Relaxed structures from a DFT study of an O vacancy near the interface of HfO2/SiO2 on Si0.5Ge0.5(001) strained to Si

They can include metastable forms and reference structures, such as a clean host or a free molecule. Learned potentials proposed many of the starting structures, and made any amorphous part.

A reaction's end (Ge40H6Hf33O130Si82), relaxed in r2SCAN:
291
Lattice="10.8885 0 0 0 10.8885 0 1.0953 -0.3708 38.3968" pbc="T T T"
O 2.851 2.742 0.002
O 8.315 8.12 0.048
Si 9.466 9.265 0.139
Si 4.039 3.854 0.161
Si 1.975 7.048 0.243
Si 4.039 9.432 0.229
Si 1.599 1.734 0.27
Si 7.217 6.962 0.345
Si 7.49 1.802 0.428
Si 9.122 3.612 0.435
Si 0.208 8.103 1.44
Si 2.836 0.086 1.496
Si 5.651 2.745 1.543
Ge 5.607 8.22 1.531
Si 8.483 0.039 1.57
Si 3.033 5.483 1.577
Ge 0.077 2.793 1.675
Si 8.313 5.406 1.68
Si 4.257 1.377 2.91
Si 9.765 6.787 2.938
Ge 1.545 9.512 2.888
Ge 7.021 9.598 2.942
Ge 1.556 4.193 2.978
Ge 4.322 6.836 3.03
Ge 9.756 1.315 3.108
Ge 6.934 4.085 3.065
Si 5.59 0.023 4.343
Si 2.919 2.741 4.305
Si 8.389 8.168 4.296
Si 8.363 2.731 4.419
Si 0.176 5.49 4.408
Si 2.928 8.219 4.358
Ge 5.64 5.481 4.498
Ge 0.262 10.838 4.453
Ge 1.619 1.41 5.807
Ge 6.984 1.356 5.761
Ge 4.193 4.087 5.799
Si 9.728 4.097 5.79
Ge 1.576 6.844 5.762
Ge 7.071 6.875 5.826
Ge 9.679 9.502 5.79
Si 4.279 9.552 5.774
Si 2.959 0.019 7.192
Si 8.359 0.024 7.174
Ge 5.621 2.736 7.184
Si 11.065 2.736 7.188
Si 2.907 5.498 7.196
Si 8.403 5.451 7.196
Si 5.622 8.201 7.191
Ge 11.081 8.168 7.213
Ge 4.276 1.379 8.633
Si 9.705 1.366 8.567
Ge 1.566 4.11 8.579
Ge 7.003 4.116 8.597
Si 4.276 6.823 8.579
Ge 9.707 6.81 8.643
Ge 7.033 9.542 8.588
Ge 1.575 9.566 8.605
Ge 5.68 0.02 10.038
Si 11.016 -0.004 9.967
Si 8.348 2.702 9.965
Si 2.953 2.799 9.998
Si 5.607 5.468 9.982
Si 2.949 8.178 9.977
Si 8.38 8.208 10.036
Ge 11.1 5.458 10.053
Ge 1.568 1.358 11.257
Si 4.304 4.138 11.427
Ge 9.642 4.078 11.386
Ge 6.979 6.825 11.384
Ge 1.581 6.886 11.442
Ge 4.288 9.53 11.416
Ge 7.042 1.39 11.492
Si 9.715 9.544 11.451
Si 2.889 0.039 12.694
Ge 11.058 2.657 12.687
Si 5.62 2.76 12.845
Si 2.979 5.527 12.804
Si 8.325 5.484 12.791
Si 8.362 -0.045 12.901
Ge 5.657 8.166 12.904
Si 11.119 8.269 12.859
Ge 1.549 4.1 14.007
Si 4.235 1.344 14.112
Si 9.714 6.835 14.143
Ge 9.799 1.27 14.23
Ge 1.793 9.487 14.209
Ge 7.046 4.073 14.273
Ge 4.154 6.928 14.383
Ge 6.978 9.572 14.451
Si 2.635 2.521 15.345
Si 10.903 5.241 15.355
Si 0.595 0.167 15.481
Si 8.765 2.942 15.489
Si 5.791 5.673 15.514
Si 5.091 10.585 15.546
H 7.036 6.798 15.698
Si 8.264 7.895 15.698
O 1.574 1.415 15.918
O 9.83 4.114 15.955
Si 3.594 8.718 15.99
H 0.748 5.895 16.458
O 3.123 3.318 16.687
H 5.507 0.3 16.844
O 8.214 2.189 16.826
O 11.102 10.349 16.921
O 5.37 5.466 17.072
O 4.804 8.227 17.081
O 2.313 8.677 17.069
O 8.726 7.89 17.279
H 4.591 7.458 17.619
Si 1.148 9.426 17.894
Si 2.65 3.384 18.235
Si 7.934 2.679 18.339
O 6.546 3.512 18.268
O 1.134 4.003 18.373
O 10.05 5.886 18.362
Si 5.418 4.635 18.46
Si 9.692 7.453 18.54
O 11.042 8.326 18.547
O 9.305 3.424 18.821
O 2.722 1.914 18.883
O 3.896 4.237 18.881
Si 10.564 4.467 18.983
O 1.845 10.305 19.065
O 7.524 1.453 19.279
O 6.002 5.57 19.64
Si 2.07 0.809 19.858
O 8.927 7.692 19.979
O 0.603 1.404 20.257
O 6.733 10.049 20.322
Si 7.591 0.526 20.587
O 10.786 4.696 20.558
O 9.191 0.26 20.776
O 2.955 0.599 21.19
Si 6.432 5.174 21.157
Si 10.431 1.061 21.402
O 7.874 4.51 21.409
Si 9.202 7.978 21.562
Hf 6.035 8.788 21.642
O 5.316 4.143 21.767
O 6.423 6.646 21.857
O 10.39 8.932 21.887
O 7.122 1.201 21.97
O 3.29 5.748 21.989
Hf 9.76 4.466 22.167
O 4.182 8.219 22.206
O 10.051 2.419 22.274
O 9.346 6.571 22.417
O 7.883 8.565 22.416
O 2.877 3.139 22.497
Si 3.921 4.356 22.525
O 1.583 7.688 22.462
O 11.087 0.275 22.66
Si 3.046 7.176 22.694
O 5.425 10.267 22.898
Hf 3.17 1.027 23.109
Hf 0.719 9.221 23.433
O 11.329 4.821 23.48
O 2.611 9.946 23.604
Hf 7.612 6.633 23.684
Hf 6.609 0.84 23.858
O 4.929 1.945 23.903
O 1.619 1.808 24.067
O 6.5 4.997 24.148
O 3.871 4.591 24.181
Hf 10.465 1.528 24.302
O 8.436 1.964 24.348
O 8.893 4.857 24.289
O 3.374 7.199 24.369
O 5.906 7.607 24.379
Hf 1.875 3.821 24.506
Hf 4.465 9.188 24.45
O 11.497 7.817 24.976
Hf 10.461 6.025 25.072
O 8.768 7.449 25.128
O 10.664 10.581 25.056
O 6.248 10.14 25.215
Hf 7.531 3.595 25.343
Hf 5.068 5.913 25.316
O 3.741 0.325 25.379
O 11.028 3.069 25.588
O 1.411 5.472 25.803
O 6.603 1.662 25.871
Hf 4.568 2.187 26.043
O 2.745 3.003 26.229
O 5.614 4 26.259
Hf 2.186 7.311 26.335
O 3.743 8.765 26.353
O 6.734 6.258 26.648
O 3.79 6.019 26.836
O 9.823 5.987 26.946
O 8.629 9.762 26.852
Hf 6.843 -0.254 27.082
Hf 8.327 7.579 27.121
Hf 10.549 10.408 27.114
O 1.481 0.766 27.169
O 8.025 3.746 27.233
O 1.307 9.108 27.193
Hf 3.046 10.465 27.228
O 9.951 1.442 27.351
Hf 0.969 2.706 27.489
O 4.716 0.88 27.675
O 6.521 8.805 27.881
Hf 6.539 4.905 28.221
O 1.976 6.899 28.398
O 9.999 7.939 28.353
O 7.293 1.123 28.514
O 10.417 3.902 28.529
O 2.27 3.786 28.646
Hf 8.905 2.481 28.702
O 4.934 3.661 28.784
Hf 3.408 5.466 28.821
O 8.051 6.163 28.878
Hf 9.984 5.843 29.084
O 5.255 6.38 29.172
O 2.797 9.714 29.19
O 10.65 10.328 29.198
Hf 0.862 8.503 29.305
Hf 5.627 1.872 29.531
O 0.957 1.858 29.668
O 7.33 3.459 29.728
Hf 5.795 8.319 29.715
O 5.439 10.476 29.983
O 3.758 1.498 30.22
O 11.1 6.927 30.441
Hf 2.388 2.962 30.525
O 9.309 1.871 30.596
O 2.936 5.106 30.707
O 7.412 8.197 30.691
Hf 3.634 10.354 30.843
Hf 10.93 0.482 30.909
O 9.566 4.659 31.06
O 4.43 8.46 31.209
O 0.947 9.353 31.212
O 5.879 2.498 31.563
Hf 7.958 3.235 31.72
O 1.975 0.85 31.924
O 1.084 3.68 31.973
Si 10.605 4.495 32.278
Si 7.74 8.395 32.261
O 3.53 3.372 32.395
O 7.103 4.919 32.399
O 9.2 7.832 32.526
Hf 11.193 7.86 32.47
O 9.909 0.084 32.599
O 2.421 7.205 32.584
O 7.491 9.942 32.634
Si 4.86 2.594 32.839
Hf 2.542 5.176 32.785
O 7.832 1.695 32.948
O 11.262 5.804 32.946
O 3.241 9.83 33.018
O 6.528 7.581 33.075
Si 8.436 0.237 33.243
O 4.29 1.109 33.207
Si 2.777 0.468 33.312
O 4.752 5.935 33.264
Hf 4.084 7.944 33.281
O 9.786 3.572 33.373
Si 6.402 5.929 33.414
O 5.465 3.314 34.172
O 11.221 8.714 34.259
O 1.951 0.769 34.63
O 2.467 5.19 34.745
O 7.211 5.832 34.828
O 8.288 0.058 34.867
Si 10.006 3.424 35.037
O 3.445 7.607 35.138
O 11.53 2.87 35.382
O 3.509 2.535 35.647
O 8.805 2.505 35.57
O 9.672 4.909 35.566
O 9.284 7.461 35.568
Si 5.136 2.792 35.701
Si 10.782 8.132 35.692
O 6.216 1.559 35.831
Si 1.98 1.946 35.757
Si 8.519 6.048 35.783
Si 2.469 6.444 35.765
Si 7.829 1.235 35.874
O 11.85 6.971 36.05
O 10.844 9.21 36.939
O 5.47 3.789 36.951
O 1.892 1.246 37.215
O 2.894 5.878 37.229
O 7.916 5.952 37.289
O 8.162 0.777 37.376
H 5.74 9.611 37.383
H 10.692 3.658 37.498
O 4.014 7.942 38.205

A reaction's end (Ge40H6Hf33O130Si82), relaxed in r2SCAN:
291
Lattice="10.8885 0 0 0 10.8885 0 1.0953 -0.3708 38.3968" pbc="T T T"
O 2.816 2.739 0.003
O 8.276 8.12 0.048
Si 9.434 9.258 0.141
Si 4.008 3.846 0.166
Si 1.938 7.036 0.244
Si 3.998 9.425 0.229
Si 1.567 1.727 0.268
Si 7.184 6.955 0.342
Si 7.457 1.794 0.428
Si 9.085 3.605 0.437
Si 0.167 8.088 1.441
Si 2.796 0.079 1.496
Si 5.613 2.73 1.542
Ge 5.565 8.208 1.525
Si 8.444 0.029 1.57
Si 2.994 5.473 1.579
Ge 10.927 2.78 1.672
Si 8.272 5.398 1.68
Si 4.213 1.368 2.911
Si 9.719 6.778 2.941
Ge 1.5 9.503 2.885
Ge 6.975 9.589 2.937
Ge 1.512 4.184 2.976
Ge 4.279 6.829 3.029
Ge 9.713 1.307 3.109
Ge 6.889 4.076 3.062
Si 5.541 0.009 4.341
Si 2.871 2.732 4.304
Si 8.337 8.159 4.295
Si 8.315 2.721 4.416
Si 0.127 5.476 4.407
Si 2.88 8.21 4.354
Ge 5.591 5.468 4.495
Ge 0.213 10.824 4.452
Ge 6.932 1.345 5.756
Ge 1.567 1.4 5.803
Ge 4.141 4.079 5.798
Si 9.674 4.086 5.789
Ge 1.524 6.836 5.757
Ge 7.015 6.865 5.823
Si 4.226 9.541 5.772
Ge 9.626 9.492 5.79
Si 2.905 0.008 7.188
Si 8.302 0.013 7.171
Ge 5.568 2.725 7.179
Si 11.007 2.72 7.185
Si 8.347 5.444 7.191
Si 2.849 5.489 7.193
Si 5.558 8.183 7.19
Ge 11.023 8.151 7.211
Ge 4.219 1.371 8.626
Si 9.641 1.359 8.567
Ge 1.5 4.104 8.57
Ge 6.944 4.113 8.589
Si 4.205 6.811 8.587
Ge 9.65 6.794 8.647
Ge 6.973 9.523 8.576
Ge 1.514 9.557 8.596
Ge 5.625 0.005 10.019
Si 10.948 -0.024 9.959
Si 8.293 2.712 9.961
Si 2.89 2.797 9.984
Si 5.539 5.45 9.981
Si 2.865 8.165 9.983
Si 8.31 8.188 10.031
Ge 11.03 5.43 10.063
Ge 1.486 1.367 11.229
Si 4.235 4.118 11.429
Ge 9.572 4.07 11.42
Ge 6.922 6.791 11.379
Ge 4.234 9.51 11.393
Si 9.641 9.531 11.443
Ge 6.986 1.385 11.458
Ge 1.498 6.864 11.457
Si 2.848 0.066 12.632
Ge 11 2.639 12.71
Si 5.547 2.71 12.824
Si 2.906 5.509 12.808
Si 8.25 5.475 12.834
Si 8.301 -0.031 12.873
Ge 5.625 8.175 12.877
Si 10.934 8.167 12.876
Ge 1.469 4.107 14.026
Si 4.157 1.319 14.12
Ge 1.567 9.583 14.052
Ge 9.722 1.258 14.26
Ge 6.929 4.023 14.253
Ge 4.16 6.882 14.341
Si 9.494 6.869 14.291
Ge 6.98 9.56 14.406
Si 10.796 5.261 15.346
Si 2.586 2.536 15.353
Si 0.535 0.184 15.543
Si 8.676 2.945 15.492
Si 5.788 5.678 15.514
H 7.069 6.554 15.486
Si 3.262 8.798 15.519
Si 5.018 10.471 15.465
O 1.524 1.429 15.935
O 9.748 4.109 15.951
Si 8.026 8.012 16.016
H 0.698 5.874 16.436
O 3.129 3.307 16.685
O 8.165 2.192 16.845
H 5.267 0.067 16.853
O 6.666 8.13 17.013
O 2.531 8.688 17.01
O 11.238 10.276 16.971
O 5.346 5.495 17.064
O 9.146 8.059 17.253
H 6.858 8.496 17.883
Si 1.357 9.387 17.904
Si 2.683 3.397 18.241
O 6.556 3.568 18.299
Si 7.927 2.712 18.358
O 1.154 3.975 18.371
O 10.135 5.897 18.378
Si 5.419 4.699 18.457
Si 9.928 7.493 18.554
O 11.355 8.25 18.638
O 9.318 3.442 18.813
O 2.792 1.936 18.906
O 3.905 4.273 18.884
Si 10.597 4.462 18.985
O 2.069 10.296 19.037
O 7.527 1.484 19.305
O 6.009 5.621 19.648
Si 2.173 0.8 19.859
O 9.088 7.746 19.959
O 0.669 1.317 20.228
O 6.772 10.036 20.298
Si 7.632 0.519 20.583
O 10.825 4.674 20.561
O 9.236 0.253 20.747
Si 6.458 5.194 21.149
O 3.036 0.61 21.207
Si 10.485 1.04 21.38
O 7.903 4.528 21.4
Si 9.27 7.989 21.559
Hf 6.073 8.798 21.659
O 5.352 4.156 21.766
O 6.458 6.661 21.863
O 10.434 8.955 21.929
O 7.178 1.167 21.982
O 3.321 5.757 21.995
O 10.096 2.409 22.237
Hf 9.79 4.459 22.161
O 4.218 8.227 22.201
O 9.393 6.573 22.404
O 7.934 8.568 22.392
O 2.918 3.146 22.506
Si 3.958 4.366 22.527
O 1.619 7.696 22.48
O 11.14 0.283 22.658
Si 3.084 7.186 22.698
O 5.463 10.276 22.91
Hf 3.22 1.038 23.125
O 11.359 4.813 23.479
Hf 0.766 9.235 23.457
O 2.661 9.955 23.615
Hf 7.657 6.638 23.673
Hf 6.653 0.845 23.872
O 4.978 1.957 23.913
O 1.66 1.815 24.072
O 6.539 5.01 24.149
O 3.909 4.603 24.183
Hf 10.504 1.539 24.282
O 8.475 1.985 24.339
O 8.928 4.867 24.285
O 3.417 7.211 24.374
O 5.95 7.621 24.371
Hf 1.914 3.829 24.507
Hf 4.505 9.197 24.462
O 11.533 7.826 24.991
Hf 10.498 6.031 25.069
O 8.804 7.457 25.122
O 10.696 10.599 25.056
O 6.287 10.149 25.224
Hf 7.57 3.607 25.344
Hf 5.107 5.927 25.313
O 3.783 0.338 25.388
O 11.061 3.073 25.586
O 1.447 5.479 25.801
O 6.648 1.67 25.882
Hf 4.609 2.2 26.055
O 2.783 3.009 26.231
O 5.654 4.013 26.258
Hf 2.222 7.317 26.342
O 3.779 8.775 26.363
O 6.765 6.272 26.649
O 3.826 6.025 26.836
O 9.854 5.992 26.941
O 8.664 9.768 26.854
Hf 6.882 -0.246 27.093
Hf 8.361 7.585 27.117
Hf 10.583 10.421 27.115
O 1.514 0.774 27.17
O 8.058 3.757 27.237
O 1.341 9.118 27.197
Hf 3.079 10.475 27.236
O 9.981 1.452 27.36
Hf 0.995 2.713 27.485
O 4.752 0.889 27.683
O 6.553 8.814 27.886
Hf 6.568 4.913 28.218
O 2.007 6.904 28.4
O 10.031 7.941 28.352
O 7.325 1.13 28.526
O 10.448 3.91 28.531
O 2.296 3.787 28.645
Hf 8.935 2.492 28.708
O 4.96 3.665 28.773
Hf 3.437 5.465 28.82
O 8.08 6.17 28.875
Hf 10.011 5.849 29.083
O 5.281 6.383 29.175
O 2.824 9.723 29.197
O 10.675 10.331 29.197
Hf 0.889 8.508 29.308
Hf 5.652 1.88 29.533
O 0.974 1.862 29.668
O 7.35 3.465 29.73
Hf 5.813 8.324 29.714
O 5.465 10.484 29.988
O 3.78 1.507 30.219
O 11.125 6.931 30.442
Hf 2.403 2.964 30.525
O 9.331 1.88 30.602
O 2.958 5.108 30.705
O 7.427 8.192 30.691
Hf 3.663 10.364 30.848
Hf 10.947 0.485 30.911
O 9.579 4.668 31.057
O 4.45 8.467 31.213
O 0.957 9.357 31.216
O 5.891 2.51 31.565
Hf 7.973 3.241 31.722
O 1.991 0.855 31.92
O 1.094 3.688 31.969
Si 10.616 4.501 32.276
Si 7.751 8.393 32.261
O 3.536 3.374 32.397
O 7.112 4.924 32.395
O 9.21 7.829 32.527
Hf 11.202 7.866 32.472
O 9.92 0.086 32.598
O 2.43 7.211 32.583
O 7.502 9.942 32.627
Si 4.869 2.6 32.84
Hf 2.551 5.182 32.78
O 7.841 1.695 32.942
O 11.272 5.809 32.948
O 3.252 9.834 33.02
O 6.536 7.583 33.077
Si 8.445 0.237 33.239
O 4.301 1.112 33.204
Si 2.787 0.472 33.311
O 4.757 5.938 33.257
Hf 4.092 7.947 33.284
O 9.79 3.577 33.367
Si 6.406 5.931 33.41
O 5.465 3.321 34.176
O 11.218 8.719 34.262
O 1.95 0.771 34.621
O 2.471 5.189 34.74
O 7.208 5.829 34.826
O 8.289 0.058 34.862
Si 10.003 3.425 35.033
O 3.448 7.603 35.139
O 11.526 2.871 35.377
O 3.503 2.531 35.645
O 8.8 2.505 35.562
O 9.668 4.908 35.564
O 9.279 7.457 35.566
Si 5.129 2.791 35.701
Si 10.776 8.13 35.692
O 6.21 1.558 35.824
Si 1.973 1.945 35.752
Si 8.513 6.045 35.782
Si 2.467 6.442 35.761
Si 7.823 1.235 35.866
O 11.847 6.971 36.043
O 10.827 9.201 36.944
O 5.454 3.78 36.958
O 1.872 1.241 37.207
O 2.877 5.867 37.227
O 7.902 5.943 37.282
O 8.149 0.774 37.369
H 5.697 9.604 37.381
H 10.653 3.647 37.498
O 3.967 7.939 38.21

A reaction's end (Ge40H6Hf33O130Si82), relaxed in r2SCAN:
291
Lattice="10.8885 0 0 0 10.8885 0 1.0953 -0.3708 38.3968" pbc="T T T"
O 2.837 2.743 0.012
O 8.3 8.12 0.054
Si 9.456 9.261 0.136
Si 4.03 3.851 0.162
Si 1.963 7.043 0.241
Si 4.026 9.43 0.227
Si 1.588 1.73 0.27
Si 7.205 6.958 0.341
Si 7.479 1.797 0.427
Si 9.109 3.608 0.434
Si 0.194 8.097 1.438
Si 2.824 0.084 1.495
Si 5.639 2.74 1.544
Ge 5.592 8.216 1.526
Si 8.471 0.034 1.57
Si 3.021 5.481 1.578
Ge 0.063 2.788 1.674
Si 8.299 5.402 1.678
Si 4.243 1.373 2.911
Si 9.749 6.782 2.937
Ge 1.53 9.509 2.884
Ge 7.004 9.593 2.94
Ge 1.541 4.19 2.976
Ge 4.309 6.836 3.03
Ge 9.742 1.313 3.109
Ge 6.92 4.083 3.065
Si 5.572 0.016 4.343
Si 2.902 2.737 4.303
Si 8.369 8.161 4.294
Si 8.348 2.729 4.419
Si 0.158 5.483 4.407
Si 2.911 8.218 4.356
Ge 5.627 5.481 4.497
Ge 0.247 10.834 4.451
Ge 1.602 1.406 5.808
Ge 6.966 1.351 5.757
Ge 4.177 4.087 5.791
Si 9.711 4.092 5.792
Ge 1.557 6.842 5.757
Ge 7.055 6.871 5.834
Si 4.259 9.547 5.777
Ge 9.66 9.498 5.782
Si 2.94 0.017 7.196
Si 8.341 0.017 7.167
Ge 5.603 2.736 7.175
Si 11.046 2.729 7.19
Si 8.388 5.444 7.204
Si 2.889 5.497 7.188
Si 5.599 8.197 7.197
Ge 11.057 8.162 7.205
Ge 4.258 1.388 8.627
Si 9.681 1.356 8.563
Ge 1.548 4.113 8.571
Ge 6.982 4.105 8.599
Si 4.253 6.811 8.583
Ge 7.01 9.546 8.587
Ge 1.546 9.558 8.599
Ge 9.693 6.808 8.65
Ge 5.672 0.046 10.034
Si 10.986 -0.016 9.966
Si 8.325 2.685 9.966
Si 2.94 2.814 9.994
Si 5.581 5.451 9.988
Si 2.916 8.169 9.97
Si 8.343 8.196 10.031
Ge 11.091 5.452 10.059
Ge 1.537 1.375 11.227
Ge 9.619 4.068 11.37
Ge 6.954 6.803 11.384
Ge 4.274 9.53 11.37
Si 9.664 9.54 11.445
Ge 7.022 1.399 11.525
Si 4.293 4.124 11.456
Ge 1.585 6.864 11.465
Si 2.911 0.084 12.629
Ge 11.037 2.659 12.678
Si 8.297 5.445 12.785
Si 11.013 8.19 12.828
Si 8.313 -0.07 12.929
Si 5.62 2.778 12.909
Si 2.995 5.523 12.853
Ge 5.625 8.185 12.866
Ge 1.532 4.094 14.003
Ge 1.598 9.616 14.029
Si 4.229 1.315 14.138
Ge 9.732 1.305 14.212
Si 9.617 6.807 14.171
Ge 6.983 4.169 14.354
Ge 4.254 6.897 14.416
Ge 6.978 9.47 14.473
Si 2.626 2.518 15.338
Si 10.878 5.239 15.342
Si 0.522 0.23 15.475
Si 8.719 2.972 15.496
Si 3.219 8.795 15.546
Si 5.023 10.441 15.513
Si 6.104 6.023 15.65
Si 8.005 7.611 15.739
O 1.551 1.425 15.913
O 9.83 4.102 15.957
H 0.746 5.905 16.425
O 3.138 3.308 16.665
O 8.248 2.164 16.838
H 5.287 0.039 16.901
O 11.124 10.325 16.877
O 2.406 8.713 17.003
O 5.458 5.746 17.153
O 8.643 7.81 17.281
Si 1.188 9.418 17.846
O 6.624 3.651 18.108
Si 2.696 3.392 18.222
Si 7.958 2.746 18.322
O 10.095 5.885 18.341
O 1.185 4.015 18.377
Si 5.463 4.718 18.396
O 11.064 8.306 18.445
Si 9.694 7.444 18.492
O 9.352 3.441 18.802
O 3.961 4.258 18.811
O 2.771 1.923 18.88
H 5.785 8.56 18.894
Si 10.611 4.48 18.983
O 1.871 10.31 19.013
O 7.453 1.627 19.34
H 5.598 7.09 19.509
O 5.386 8.06 19.617
O 6.026 5.554 19.676
Si 2.105 0.807 19.842
O 8.957 7.707 19.941
O 0.645 1.41 20.244
O 6.748 10.191 20.334
Si 7.601 0.648 20.612
O 10.812 4.715 20.556
O 9.204 0.363 20.718
O 2.979 0.577 21.174
Si 6.446 5.146 21.211
Si 10.46 1.098 21.388
O 7.892 4.49 21.415
Si 9.195 7.991 21.533
Hf 6.002 8.819 21.554
O 5.321 4.11 21.774
O 6.404 6.626 21.882
O 10.384 8.942 21.873
O 7.171 1.289 22.018
O 3.336 5.764 21.995
Hf 9.787 4.492 22.173
O 10.096 2.45 22.274
O 4.215 8.242 22.347
O 7.852 8.571 22.343
O 9.335 6.587 22.393
O 2.878 3.141 22.486
Si 3.927 4.351 22.534
O 1.607 7.698 22.458
O 11.077 0.28 22.644
Si 3.059 7.173 22.732
O 5.36 10.351 22.872
Hf 3.206 1.01 23.104
Hf 0.717 9.225 23.427
O 11.352 4.844 23.482
O 2.592 9.962 23.619
Hf 7.608 6.655 23.683
Hf 6.596 0.856 23.862
O 4.931 1.985 23.919
O 1.641 1.798 24.062
O 6.516 5.003 24.148
O 3.876 4.585 24.187
Hf 10.479 1.527 24.295
O 8.907 4.87 24.281
O 8.46 1.977 24.366
O 3.367 7.17 24.402
O 5.92 7.601 24.426
Hf 4.49 9.186 24.427
Hf 1.883 3.811 24.507
O 11.507 7.816 24.969
O 10.669 10.577 25.048
Hf 10.471 6.029 25.08
O 8.778 7.458 25.128
O 6.28 10.129 25.186
Hf 7.552 3.6 25.342
Hf 5.078 5.906 25.328
O 3.771 0.33 25.375
O 11.039 3.069 25.582
O 1.413 5.467 25.819
O 6.61 1.657 25.873
Hf 4.576 2.196 26.049
O 2.751 3.006 26.236
O 5.63 4 26.261
Hf 2.197 7.309 26.334
O 3.748 8.769 26.339
O 6.748 6.25 26.661
O 3.801 6.015 26.848
O 9.819 5.983 26.949
O 8.638 9.759 26.855
Hf 6.852 -0.256 27.064
Hf 8.332 7.577 27.122
Hf 10.56 10.408 27.107
O 1.49 0.764 27.16
O 8.034 3.74 27.238
O 1.311 9.104 27.191
Hf 3.057 10.462 27.215
O 9.963 1.441 27.349
Hf 0.976 2.705 27.487
O 4.724 0.874 27.678
O 6.52 8.808 27.876
Hf 6.547 4.898 28.227
O 1.987 6.899 28.405
O 10.005 7.931 28.356
O 7.301 1.111 28.51
O 10.423 3.896 28.532
Hf 8.911 2.473 28.699
O 2.273 3.783 28.651
O 4.94 3.65 28.782
Hf 3.414 5.463 28.825
O 8.057 6.155 28.89
Hf 9.988 5.838 29.085
O 5.262 6.374 29.18
O 2.806 9.712 29.182
O 10.657 10.324 29.194
Hf 0.869 8.498 29.3
Hf 5.632 1.858 29.528
O 0.962 1.852 29.669
O 7.334 3.446 29.73
Hf 5.796 8.319 29.709
O 5.441 10.474 29.991
O 3.762 1.494 30.223
O 11.105 6.923 30.444
Hf 2.392 2.956 30.527
O 9.313 1.864 30.597
O 2.942 5.1 30.713
O 7.414 8.2 30.687
Hf 3.632 10.349 30.839
Hf 10.933 0.476 30.905
O 9.568 4.652 31.063
O 4.43 8.455 31.208
O 0.957 9.349 31.209
O 5.882 2.49 31.566
Hf 7.96 3.227 31.717
O 1.978 0.846 31.926
O 1.087 3.676 31.976
Si 10.608 4.49 32.28
Si 7.742 8.391 32.257
O 3.531 3.366 32.399
O 7.105 4.911 32.399
O 9.202 7.827 32.523
Hf 11.195 7.856 32.463
O 9.913 0.075 32.599
O 2.422 7.2 32.586
O 7.493 9.937 32.638
Si 4.863 2.588 32.84
Hf 2.543 5.171 32.784
O 11.263 5.8 32.949
O 7.839 1.69 32.952
O 3.243 9.825 33.02
O 6.53 7.575 33.07
Si 8.441 0.23 33.243
O 4.292 1.105 33.217
Si 2.779 0.463 33.313
O 4.753 5.93 33.263
Hf 4.086 7.94 33.276
O 9.79 3.567 33.377
Si 6.403 5.923 33.409
O 5.465 3.311 34.175
O 11.221 8.708 34.257
O 1.951 0.764 34.63
O 2.467 5.185 34.747
O 7.211 5.828 34.826
O 8.293 0.053 34.869
Si 10.006 3.42 35.038
O 3.448 7.602 35.138
O 11.53 2.866 35.388
O 8.807 2.501 35.577
O 9.671 4.904 35.572
O 9.284 7.455 35.571
O 3.508 2.529 35.654
Si 5.135 2.787 35.7
Si 10.783 8.127 35.689
O 6.216 1.555 35.834
Si 1.979 1.941 35.755
Si 8.517 6.043 35.78
Si 2.471 6.441 35.761
Si 7.829 1.231 35.872
O 11.852 6.97 36.055
O 10.837 9.204 36.939
O 5.466 3.781 36.955
O 1.886 1.24 37.216
O 2.892 5.872 37.229
O 7.91 5.948 37.286
O 8.155 0.77 37.377
H 5.726 9.609 37.381
H 10.683 3.655 37.499
O 3.997 7.943 38.21
